Simulation summary

According to B2GP-PLYP-D3(BJ)//ωB97X-D3(BJ), gaseous MoH2Cl2 (name: dichlorodihydridomolybdenum) (remark: the singlet is spin-contaminated, so the true gap is probably about twice this) has an electronic energy of the singlet relative to the triplet of 0.34 eV.
According to r2SCAN + a Boltzmann size-effect model, C15 MgCu₂ (grain-boundary-free, perfectly rough surfaces (p = 0), orientationally averaged) (remark: not checked against measurements; its bulk resistivity comes from a calculation that missed its lab check) has a thin-film resistivity at 295 K (5 nm thick) of 12.0 μΩ cm, a thin-film resistivity at 295 K (10 nm thick) of 8.43 μΩ cm, a thin-film resistivity at 295 K (20 nm thick) of 6.47 μΩ cm and a thin-film resistivity at 295 K (50 nm thick) of 5.23 μΩ cm.
According to GGA-PBEsol, tetragonal (P42/nmc) HfO₂ doped with 6.25 at.% Ce (cation basis) (epitaxial constraint: polar phase (111), biaxial strain +2%, orientation of lowest energy for this phase, 1 SQS, Hf₃₀Ce₂O₆₄) (remark: the same calculation in r2SCAN+rVV10 missed its lab check; the tetragonal cell is distorted, and is tetragonal only on average) has a mean static permittivity (at fixed strain) of 26.9, a static permittivity normal to the film (at fixed strain, with its fourfold axis at about 55° to the film's normal) of 25.7, a lowest principal static permittivity (at fixed strain) of 20.4, a middle principal static permittivity (at fixed strain) of 29.2 and a highest principal static permittivity (at fixed strain) of 31.2.
At the transition-state theory on rev-vdW-DF2//r2SCAN+rVV10 level, tetrakis(dimethylamido)zirconium adsorbed on a full inhibitor layer of (dimethylamino)trimethylsilane (bound by SiMe3(NMe2) → SiC5H14N* + ½ H2; 2.0 per nm²), less one molecule per cell, on clean tungsten (110) surface (10 Pa gas pressure, 1.48 nm² cell) (remark: not checked against measurements; with estimated vibrations) shows a log10 of the equilibrium fractional coverage by the intact molecule, ignoring reactions (250 °C) of -1.9.
According to rev-vdW-DF2, the reaction MoF6(g) + 3 chd(g) → Mo(s) + 3 C6H6(g) + 6 HF(g) (chd: 1,3-cyclohexadiene) (remark: this method missed its lab check, putting depositions too far uphill) has an electronic reaction energy of 0.87 eV, a reaction free energy with each gas at 1 bar (200 °C) of -2.54 eV, a reaction free energy with each gas at 1 bar (300 °C) of -3.20 eV and a reaction free energy with each gas at 1 bar (400 °C) of -3.87 eV.
According to optB88-vdW//rev-vdW-DF2, the decomposition of *CNH to *NH and *C over γ-TiAl(110) with Al termination (remark: not checked against measurements) has a reaction energy (each species adsorbed separately) of -1.07 eV.
According to harmonic transition-state theory on RPBE//rev-vdW-DF2, the reaction ScCl* + H* → Sc* + HCl* on Sc/Si-terminated ScSi(010) (axes c < a < b) (remark: the program warned about an electronic state; freeing the products takes more than this barrier; probably too high; only an estimate, as no saddle converged; a reactant or product has no intact minimum) has a log10 of the forward rate constant in s⁻¹ (200 °C, per site at unit coverages) of -16.9, a log10 of the forward rate constant in s⁻¹ (300 °C, per site at unit coverages) of -11.4 and a log10 of the forward rate constant in s⁻¹ (400 °C, per site at unit coverages) of -7.5.
At the r²SCAN level, an O atom (bonded to 1 Ga and 2 Zn; to 1 Ga and 3 Zn without the defect; 2.57 Å from the defect) at an O vacancy (charge +2; the missing O was bonded to 2 In and 1 Ga; nearest metals In at 2.5 Å, Ga at 3.0 Å, In at 3.0 Å, Zn at 3.1 Å and In at 3.3 Å) in InGaZnO₄ in a low-density amorphous state at 5.53 g/cm³ (remark: such values missed their lab check; a learned potential made the glass) shows a quadrupole coupling C_Q of ¹⁷O of 5.14 MHz and a field-gradient asymmetry η of 0.49.
According to LAK on r2SCAN geometries, an O atom (bonded to 4 In; 3.78 Å from the defect) at an O vacancy (charge +2; the missing O was bonded to 2 In and 1 Ga; nearest metals In at 2.1 Å, Ga at 2.4 Å, In at 2.8 Å, In at 3.1 Å and In at 3.5 Å) in a-InGaO (In:Ga = 3:1) (remark: such values missed their lab check; a learned potential made the glass; includes a lasting rearrangement of the glass) has a quadrupole coupling C_Q of ¹⁷O of -2.71 MHz.
At the B2GP-PLYP-D3(BJ)//ωB97X-D3(BJ) level, the gas-phase dissociative ionization e⁻ + InH3(NHMe2) → InH3⁺ (as loosely held pieces) + HNMe2 + 2 e⁻ (remark: not checked against measurements) shows a thermochemical threshold energy at 0 K of 10.42 eV.
At the RPBE on rescaled rev-vdW-DF2 geometries level, inward C diffusion at Ir(111) (carbon coverage 1.7 nm⁻², from the most favorable site on the surface to the most favorable one at most 2.15 Å beneath it) shows an overall barrier (without zero-point energy) of 1.73 eV.
At the ωB97M-V/SMD//B3LYP-D4 with no outer waters level, the aqueous equilibrium [Mn(H2O)6]²⁺ + CH2N5⁻ ⇌ [Mn(CH2N5)(H2O)5]⁺ + H2O (ligand, in any protonation state: 5-aminotetrazolate) (remark: this method missed its lab check; the method's mean absolute error on like measurements is 8.1 log units) shows a log10 of the binding constant at 25 °C of 3.8 and a standard Gibbs energy of reaction at 25 °C of -21.9 kJ/mol.
At the HSE06 on r2SCAN geometries level, a Zn atom (neighbours O at 1.96, 1.97, 2.10 and 2.11 Å; H at 1.74 Å; nearest metal Zn at 2.93 Å; 1.74 Å from the defect) at interstitial H (charge 0; as H on metal; nearest metals Zn at 1.7 Å, Zn at 1.8 Å, In at 2.3 Å, In at 2.7 Å and Zn at 3.5 Å) in a-InZnO (In:Zn = 1:2) (remark: a learned potential made the glass; the isotropic part lacks core polarization; this form is never the stable one in HSE06) shows an isotropic ⁶⁷Zn hyperfine coupling of 3.9 MHz, a principal ⁶⁷Zn hyperfine value (smallest in size) of -3.5 MHz, a principal ⁶⁷Zn hyperfine value (middle in size) of -4.9 MHz and a principal ⁶⁷Zn hyperfine value (largest in size) of 20.0 MHz.
At the a collision-limit estimate on r2SCAN-D4//PBE0-D3(BJ) level, the gas-phase reaction SiH3(StBu) → SiH3 + StBu (remark: not checked against measurements) shows a log10 of an upper bound on the high-pressure rate constant in s⁻¹ (200 °C) of -18.6, a log10 of an upper bound on the high-pressure rate constant in s⁻¹ (300 °C) of -12.2 and a log10 of an upper bound on the high-pressure rate constant in s⁻¹ (400 °C) of -7.7.
According to rev-vdW-DF2, the reaction Rh(CH3C(O)CHC(CH2)O)(acac)2* → Rh(acac)2* + CH3C(O)CHC(CH2)O* on Si-terminated MnP-type RhSi(011) (axes b < a < c) (acac: acetylacetonate) (remark: the barrier may be too low, as DFT didn't follow the whole path; the saddle is mainly another motion than the bond's breaking) has a Rh-O distance in the transition state (breaking bond) of 2.98 Å, a magnitude of the transition state's imaginary frequency (rigid slab) of 35 cm-1, a net Bader charge on the adsorbate in the transition state of -2.62 e and a zero-point correction to the forward barrier of -0.04 eV.
At the ωB97M-V//ωB97X-D3(BJ) level, loss of Br⁻ from gaseous AlBr⁻ leaving a neutral Al atom (remark: not checked against measurements) shows a dissociation energy at 0 K of 1.44 eV.